Simulation summary

A (110) film of Sr2MgAu (about 8 Å thick (on the ordered crystal's own axes), with Pt for the outermost Au) was studied in HSE06, where its work function Φ equals 2.55 eV.
Within LDA, the (100) surface of BaPd2GaSb (space group P4/nmm) (6.9 Å film) (remark: doubtful: it includes the strain energy of another functional's geometry) is found to have an E$_{surf}$ of 1.07 J m-2.
Fe4Pt3Ni (space group P4/mmm) was studied in PET-OMat-S (machine-learned potential), where its bulk modulus equals 202 GPa.
Within r2SCAN, Cu substituting for Co (site 2 of 2) in Rh3Co4 (space group I4/mmm) (1 in 20) is found to have a DOS within ~0.4 eV of E$_{F}$ of 1.041 states/eV per atom, an electron spin polarization in an energy window around E$_{F}$ of -40.42 %, a net spin magnetisation per cell of 47.17 Bohr magnetons and a largest atomic spin magnetic moment of 2.011 Bohr magnetons.
Within rVV10, HfSn$_{2}$S$_{4}$Se$_{2}$ (space group C2/m) is found to have an average volume per atom of 24.7 Å3/atom.
A (100)-oriented surface of EuNiGe$_{3}$ (space group I4mm) (t$_{film}$ = 8.6 Å) was studied in PBEsol, where its magnetization M equals 1.34 μ_B/atom.
SrSbS$_{2}$I (space group P2$_{1}$/m) was studied in PET-OMat-S (machine-learned potential), where its average volume per atom equals 35.3 Å3/atom.
A neutral Co vacancy in Rh4Co (space group I4/m) (30-atom cell, Co-rich) was studied in MACE-MPA-0 (machine-learned potential), where its energy of formation equals 1.53 eV.
RuIn2 (space group P4/mmm) was studied in PBEsol, where its average volume per atom equals 20.7 Å3/atom.
Within LDA, BaMg$_{5}$Ga$_{2}$ (space group Immm) is found to have a DOS within ~0.4 eV of E$_{F}$ of 0.416 states/eV per atom.
Within PBEsol, a (11-20)-oriented surface of InSbTe$_{2}$ (space group R3m) (t$_{film}$ = 6.4 Å) (remark: doubtful: the gap is so narrow that the bands may be crossed or inverted) is found to have a calculated E$_{g}$ (direct) of 0.065 eV.
Within PET-OMAD-S (machine-learned potential), a neutral Hf vacancy (14-fold site) in Hf6RuGa2 (space group P-62m) (27-atom cell, from the pure elements) is found to have an energy of formation of 2.44 eV.
Within HSE06, VMnAl$_{2}$ (space group F-43m) is found to have an electron band mass of 0.55 m_0.
Within LDA, the $\mathrm{Ge_{As}}$ defect in Zr$_{6}$FeAs$_{2}$ (space group P31m) (substituted fraction x = 1/6) (remark: doubtful: it includes the strain energy of another functional's geometry) is found to have a substitutional energy of 0.91 eV.
Within optB88-vdW, the (010) surface of Cs2SiH2F4 (space group C2/m) (8.8 Å film) is found to have an electron affinity of 1.44 eV.
Within SevenNet-l3i5 (machine-learned potential), a (001)-oriented surface of InTaO$_{4}$ (space group C2/m) (t$_{film}$ = 6.6 Å) is found to have an E$_{surf}$ of 1.02 J m-2.
Within r2SCAN, the (100) surface of CaLa2As2 (space group P4/mbm) (12.0 Å film) is found to have an E$_{surf}$ of 1.30 J m-2.
The (100) surface of TlInF3 (space group I4/mmm) (8.6 Å film) was studied in HISS, where its valence band maximum below the vacuum level equals 6.45 eV.
The $\mathrm{Vac_{Si}}^{×}$ defect in CaFe$_{2}$SiP (space group I4mm) (cell size N$_{atoms}$ = 25) was studied in r2SCAN (remark: doubtful), where its electron spin polarization in an energy window around E$_{F}$ equals -19.72 % and its largest atomic spin magnetic moment equals 2.443 Bohr magnetons.
Within r2SCAN, a (110)-oriented surface of VMo$_{4}$Ir$_{5}$ (space group P4/mmm) (t$_{film}$ = 7.7 Å) is found to have an E$_{surf}$ of 3.33 J m-2.
A neutral Al interstitial in GaAl7As4Sb4 (space group R3) (32-atom cell) was studied in r2SCAN, where its largest host-atom relaxation distance equals 0.845 Å.
Within r2SCAN, NiRu$_{3}$Co$_{4}$Si$_{3}$Ge (space group Pm) is found to have an average volume per atom of 11.5 Å3/atom.
The $\mathrm{Al_{C}}$ defect in K$_{2}$MgC$_{2}$O$_{6}$ (space group R-3m) (substituted fraction x = 1/8) was studied in DSH, where its calculated largest energy gap near the Fermi level equals 5.434 eV, its calculated energy gap between occupied and unoccupied states equals 2.916 eV and its largest atomic spin magnetic moment equals 0.331 Bohr magnetons.
The $\mathrm{Mn_{Cd}}$ defect (next to 3 S and 3 Se) in PbCd$_{4}$S$_{3}$Se$_{2}$ (space group C2/m) (substituted fraction x = 1/12) was studied in HSE06, where its a-axis lattice constant equals 13.21 Å, its b lattice parameter equals 3.972 Å, its c-axis length equals 9.793 Å, its ⟨d$_{NN}$⟩ (dopant site, 6-fold coordination) equals 2.736 Å and its volume change per atom equals -0.620 %.
Within PBEsol, a (110)-oriented surface of Zr$_{8}$C$_{3}$N$_{2}$ (space group C2/m) (t$_{film}$ = 11.1 Å) is found to have a work function Φ of 3.23 eV.
RbMgBi (space group P4/nmm) was studied in PBEsol, where its lowest ω$_{opt}$(Γ) (< 0 if imaginary) equals 50.24 cm-1.
The $\mathrm{He_{i}}^{×}$ defect in CaBi$_{2}$SnO$_{6}$ (space group R3) (40-atom supercell, elemental reference states) was studied in HSE06, where its energy of formation equals 0.75 eV.
The $\mathrm{Vac_{Ga}}^{×}$ defect in Cu$_{4}$GaGe (space group C2/m) (cell size N$_{atoms}$ = 24) was studied in HISS, where its DOS within ~0.4 eV of E$_{F}$ equals 0.219 states/eV per atom.
A (0001)-oriented surface of Mg$_{2}$PdAl (space group P6$_{3}$/mmc) (t$_{film}$ = 8.6 Å) was studied in PBEsol, where its E$_{surf}$ equals 0.90 J m-2.
NaCuZnSnS$_{4}$ (space group I-4) was studied in HSE06, where its calculated band gap E$_{g}$ equals 1.78 eV.
Within MACE-MPA-0 (machine-learned potential), a neutral Be vacancy (14-fold site) in Be12Nb (space group I4/mmm) (52-atom cell, Nb-rich) is found to have an energy of formation of 1.23 eV.
Within HSE06, the $\mathrm{As_{i}}^{×}$ defect in In$_{5}$NAs$_{4}$ (space group I-4) (30-atom supercell, elemental reference states) (remark: doubtful: it includes the strain energy of another functional's geometry) is found to have an energy of formation of 3.09 eV.